Computed values

At the r2SCAN+rVV10 level, polar orthorhombic (Pca21) Hf0.5Zr0.5O2 with Zn on 6.25% of the cation sites and W on 6.25% of the cation sites (stress-free, one quasi-random Hf14Zr14Zn2W2O64 cell) shows a mean strain-clamped static permittivity, electronic plus ionic of 24.3, a static dielectric tensor component ε_11 at fixed strain, with 1 along the long axis a of 21.0, a strain-clamped static dielectric constant ε_bb of 26.4 and a low-frequency dielectric constant along [001], the polar axis, at constant strain of 25.4.
According to PBEsol ΔSCF on r2SCAN+rVV10 geometries, a surface C atom (bonded to H and 3 Si; level with the adsorbate-free surface's top heavy atom) beside reacted acetylacetone (enol) (split into C5H7O2 (on C and Si) and H (on C)) on 4H-SiC (11-20), clean (coverage 0.93 per nm²) (remark: other products may be lower) has a binding energy E_b of the carbon 1s level with respect to the vacuum level of the surface without adsorbates (calibrated to one measured line) of 288.73 eV and a C 1s relative binding energy (substrate line set to zero) of 0.63 eV.
According to r2SCAN, substitutional lanthanum on the zirconium site paired with substitutional nitrogen on the oxygen site in monoclinic ZrO2 (charge 0, at a 4-fold site of O, C1 symmetry, local vibrational mode: the only one, mainly a stretch of O-N) (remark: its lab check passed, but had no case like this; may lie within the host's longitudinal optical band) has a ν_harm of 830 cm-1 and a harmonic vibrational frequency with the defect's ¹⁴N replaced by ¹⁵N of 816 cm-1.
According to PBE0-D3(BJ)/SMD//B3LYP-D4 with 12 explicit outer waters, coordination of the C2H3O2⁻ anion to [Ga(C2H3O2)2(H2O)4]⁺ in water to yield neutral [Ga(C2H3O2)3(H2O)3] and release one H2O (ligand, in any protonation state: acetate) (remark: the same calculation in ωB97M-V/SMD missed its lab check; the method's mean absolute error on like measurements is 3.3 log units) has a log10 of the stability constant at 25 °C of 3.4.
At the r2SCAN+rVV10 level, one He atom in a-GeSe2 (at one cell's bottleneck, centred 2.46 Å from the nearest atom of the undisturbed glass, closest contact He to Se 2.82 Å, at the transition state) (remark: a learned potential made the glass) shows a net charge on the He atom by Bader partitioning of -0.03 e, a maximum atomic displacement of the glass of 0.41 Å and a host strain energy of 0.08 eV.
At the rev-vdW-DF2//r2SCAN+rVV10 level, the reaction Si3H8(g) → SiH(SiH3)2* + H* (dissociative adsorption; SiH(SiH3)2 goes to the Ge rest atom and H to the Ge adatom) at an adatom and the nearest rest atom (bare Ge and bare Ge) on clean Ge(111)-(2×2) with adatoms (1.66 nm² cell) (remark: not checked against measurements) shows an adsorption energy before reaction (negative if bound) of -0.46 eV and a reaction energy with the separated reactants as the zero of energy, to the product of -0.25 eV.
At the PBEsol level, the band of the symmetric C-H stretch of CH3 bonded to Si (3 modes per cell) at the reacting site after the step SiMe3(NMe2) → SiMe3* + NMe2* on clean (111) surface of gold (1.2 nm² cell) (remark: such values missed their lab check in r2SCAN+rVV10; the real surface's full reconstruction is left out; the product may have lower forms) shows a harmonic band position averaged over modes with intensities as weights of 2927 cm-1.
According to HSE06, Te on As's site in Al2SbAs (space group P-4m2) (an ordered alloy, with the pure elements as reservoirs) (remark: not checked against measurements) has a formation energy with the Fermi level at midgap of 0.23 eV, a most stable charge state with the Fermi level at midgap of 1 e and a formation energy in the +1 charge state with the Fermi level at the valence band maximum of -0.44 eV.